Calculated properties

| compound | symmetry | method | single-axis rms displacement u_rms (Na, 0 K) [Å] | single-axis rms displacement u_rms (O, 0 K) [Å] | single-axis rms displacement u_rms (H, 0 K) [Å] | single-axis rms displacement u_rms (Cl, 0 K) [Å] |
|---|---|---|---|---|---|---|
| NaCl·2H2O | P21/c | r²SCAN+rVV10 | 0.073 | 0.081 | 0.156 | 0.068 |